Calculated properties

Formula & Symmetry & System & Theory & Remark & Result \\
\hline
H3PO4 etching of the Sn-O bond of the Sn(OH)3-OGa(OH)2(H2O) cluster (model of an In, Ga, Zn or Sn oxide, e.g. IGZO or ITO) in water & - & 3 further explicit waters, etchant at 1 mol/L, a path on which the metal first binds the new group & LC-ωPBE-D3(BJ)/SMD//B3LYP-D4 & this method missed its lab check; the change with temperature is unreliable; a lower path may exist; the metal has fewer neighbors than in many solids, so may react far more easily than its film; the metal may hold too few waters; ωB97M-V's barriers on metals are below measured ones; forms with a further bridge, which can be much lower, were left out & log10 of the Eyring rate per bond in s⁻¹ (80 °C, 1 mol/L of etchant) 2.7; log10 of the Eyring rate per bond in s⁻¹ (160 °C, 1 mol/L of etchant) 4.4 \\
Ir(COD)(Cp)(ads) + O(ads) → Ir(cyclo[CH2CH2CHCHCH2CHCHCH])(Cp)(ads) + OH(ads) on Ir(100) & - & cod: 1,5-cyclooctadiene & harmonic transition-state theory on optB88-vdW//rev-vdW-DF2 & the same calculation in rev-vdW-DF2 missed its lab check on barriers; an adsorbate's ring lies on the surface, and has nearly left its metal & log10 of the backward rate constant in s⁻¹ (300 °C, per site at unit coverages) -25.3 \\
Al2Au & Fm-3m, no. 225 & Os substituting for Al & PBEsol on r²SCAN geometries & not checked against measurements & solution energy (against bulk Os and bulk Al) 3.08 eV \\
the aqueous cleavage of the Si-N bond of SiF3-N(CH3)SiH3 (a cluster model of SiCN) by water (helped by H3PO4) & - & 3 further explicit waters, etchant at 1 mol/L, associative path & PBE0-D3(BJ)/SMD//B3LYP-D4 & this method missed its lab check & Gibbs energy of the reactant complex relative to the separated reactants (25 °C) 27.0 kJ/mol; Gibbs energy of the first transition state relative to the separated reactants (Si-O forms, 25 °C) 35.9 kJ/mol; Gibbs energy of the first intermediate relative to the separated reactants (adduct, 25 °C) 13.3 kJ/mol; Gibbs energy of the second transition state relative to the separated reactants (2 H transfers, 25 °C) 31.5 kJ/mol; Gibbs energy of the second intermediate relative to the separated reactants (adduct, 25 °C) -17.3 kJ/mol; Gibbs energy of the third transition state relative to the separated reactants (Si-O forms, 25 °C) 6.7 kJ/mol \\
corundum (Al2O3) & - & Rh at an interstitial site, charge +2, spin 1/2, about Ci symmetry, nucleus: Al with 6 O at 1.80 to 2.10 Å, 2.86 Å from the atom with the most spin, mean of 2 alike & r²SCAN on HSE06 geometries & the isotropic part lacks core polarization & isotropic ²⁷Al hyperfine coupling a -3.16 MHz; axial ²⁷Al hyperfine coupling b (A∥ = a + 2b) 0.66 MHz \\
stack of MoSe2, WSe2 and WSe2 (bottom to top) in AbA CaC BcB stacking & - & sites lettered from the bottom, anions in capitals, strained to a common lattice & rev-vdW-DF2 & not checked against measurements; sensitive to the choice of valence shells & interlayer binding energy (per interface) 22.45 meV/Å² \\
amorphous In-Ga-Zn oxide (In:Ga:Zn = 3:1:1) & - & Zn atom (bonded to 4 O; 2.09 Å from the defect) at an O vacancy (charge +2; the missing O was bonded to 3 In and 1 Zn; nearest metals Zn at 2.1 Å, In at 2.3 Å, In at 2.4 Å, In at 2.6 Å and Ga at 3.8 Å) & r2SCAN & not checked against measurements; a learned potential made the glass; without the cell's charged background, about 0.2 eV higher per unit of positive charge; with the core hole its sign may differ & initial-state Zn 1s binding-energy shift (relative to its element's mean in the defect-free film) 0.51 eV; initial-state Zn 1s binding-energy shift (relative to the same atom without the defect) 0.58 eV \\
OH* on Al/Cu-terminated θ-CuAl2(101) & - & 1.41 nm² cell & r²SCAN+rVV10//rev-vdW-DF2 & not checked against measurements; the surface itself rearranges; at best metastable in rev-vdW-DF2; may be far too high, as forms that rebuild the surface were set aside & mean formation energy per adsorbate (12.1 per nm², against H2O(g) and H2(g)) -1.40 eV \\
Ge(100)-(2×1):Cl with one Cl on each dimer atom & - & etch step (*Ge)2(*GeCl)GeCl + F(g) → (*Ge)2GeClF + *GeCl• (F• breaking the Ge-Ge dimer bond), 1.28 nm² cell & rev-vdW-DF2//r²SCAN+rVV10 & r2SCAN+rVV10 missed its lab check on barriers; a barrierless path may exist; a lower path may exist; any barrier to the etchant's arrival is left out; its electronic state is in doubt; semilocal DFT tends to lower or remove radicals' barriers; the saddle covers only a later part of the step; the saddle covers only part of the step & reverse barrier 0.13 eV \\
a-HfO2 with OH at 6.7 per nm², then bromine-substituted (Br for OH, 0.8 per nm²) & - & recoil ejection of Br from the surface, kick along the outward normal to the Br atom, which has 1 Br-Hf bond to the surface and is outermost, 1.19 nm² cell at 0 K, one trajectory after a recoil of 5.808 eV & r²SCAN molecular dynamics & a learned potential made the glass & force pulling the Br back (at 14.8 fs) 1.45 eV/Å; force pulling the Br back (at 28.3 fs) 1.49 eV/Å; force pulling the Br back (at 44.8 fs) 1.26 eV/Å; force pulling the Br back (at 61.3 fs) 1.07 eV/Å; force pulling the Br back (at 79.3 fs) 0.87 eV/Å \\
reaction Ru(dmbd)(CO)3* → Ru(dmbd)(CO)2* + CO* on Ru(10-15) precovered with 11.8 H per nm² & - & 1.69 nm² cell, dmbd: 2,3-dimethylbutadiene & harmonic transition-state theory on optB88-vdW//rev-vdW-DF2 & the same calculation in rev-vdW-DF2 missed its lab check on clean surfaces' barriers; may be too fast, as any rise to the separated fragments isn't counted & log10 of the reaction probability per collision from the gas (300 °C, if the layer doesn't block it) 0.0 \\
interstitial H near the interface of orthorhombic HfO2(100) on amorphous SiO2 & - & 1.0 Å into the amorphous SiO2 from interface 2, bonded to 1 O at charge +1, bonded to 1 Hf + 1 Si at charge -1, Fermi level at the VBM of orthorhombic HfO2, against H2 molecules & HSE06 & one site in one model; the H stays a proton, with its electrons on the stack's own atoms; not checked against measurements & formation energy (charge 0) 1.07 eV \\
SiO2 & P42/mnm, no. 136 & cleavage on the (001) plane, rutile-type structure, with a stepped cut in a cell of 5.92 × 5.92 Å & r²SCAN+rVV10 on r²SCAN geometries & not checked against measurements; may depend on the slab's thickness & relaxed work of separation (both faces together, for the lowest structure found in r2SCAN) 5.02 J/m² \\
InGaZnO4 in a low-density amorphous state at 4.75 g/cm³ & - & O atom (neighbours Ga at 1.86 Å (which has 4 O), Zn at 2.00 Å (3 O), Zn at 2.06 Å (4 O), In at 2.32 Å (6 O)), defect-free, quenched sample 8, 1 eV broadening, energy scale calibrated to ZnO's measured peak & r²SCAN with half a core hole & not checked against measurements; a learned potential made the glass & peak cross-section of the O K-edge absorption (the only peak) 1.59 Mb \\
a regular Si-O bond near the interface of Si4O5N2 on Si(001) & - & 1.4 Å into the amorphous Si4O5N2 from interface 1, total charge 0, reaction: among the atoms of Si-O + HF, a step that breaks F-H and forms Si-F and O-H & RPBE & one path at one site in one model; not checked against measurements & energy of the initial state relative to the neutral site alone and HF in the gas -0.14 eV; energy of the final state relative to the neutral site alone and HF in the gas 0.89 eV \\
adsorbate-free InP(110) & - & etch step (*P)2(*PF)InF → the surface without it + InF(g) (InF leaving; once the site has reacted with 1 F2), 1.47 nm² cell & RPBE//r²SCAN+rVV10 & not checked against measurements & reaction energy (to the separated products) 1.49 eV \\